| compound | symmetry | case | theory | remark | result | experiment |
|---|---|---|---|---|---|---|
| Ba$_{2}$SrMg$_{2}$Bi$_{4}$ | C2/m, No. 12 | - | PBEsol | - | lowest optical phonon frequency at Γ (imaginary shown as negative) 42.74 cm^-1 | - |
| orthorhombic perovskite lanthanum gallate | - | +1.5% equibiaxial strain in (001) | MS-PBEl | - | calculated direct band gap 3.975 eV | unstrained LaGaO3 (orthorhombic perovskite, Pnma): band gap 4.4 eV |
| Ag$_{2}$CdPbS$_{2}$Se$_{2}$ | Fmm2, No. 42 | - | optB88-vdW | - | E$_{form}$ -0.27 eV per atom | - |
| YScN$_{2}$ | R3m, No. 160 | - | r²SCAN | - | unit cell dimension a 3.326 Å; c lattice constant 65.15 Å; crystal density 5.168 g/cm3; average nearest-neighbour interatomic distance 2.340 Å | - |
| dhcp palladium | P6$_{3}$/mmc, No. 194 | - | PET-OMAD-S (machine-learned potential) | - | bulk modulus B$_{0}$ 198 GPa | Pd (phase not stated): bulk modulus 192.4 GPa (single crystal, 180 K, from cubic single-crystal elastic constants) |
| Ta$_{2}$MoSi | P4$_{2}$/mmc, No. 131 | - | PBEsol | - | density of states N(E) averaged over approximately E$_{F}$ ± 0.2 eV 0.450 states/eV per atom; Hill-averaged shear modulus G$_{H}$ 125.2 GPa; aggregate Young's modulus Y (VRH) 318.1 GPa; second-order elastic constant C$_{11}$ 432.9 GPa; second-order elastic constant C$_{12}$ 129.5 GPa; second-order elastic constant C$_{13}$ 125.6 GPa | - |
| ScVB4 | P6/mmm | - | RPA@r2SCAN | - | E$_{form}$ -0.83 eV per atom | - |
| La2ScIn3Te6 | Cm | - | HSE06 | doubtful | CBM effective mass 0.50 m_e | - |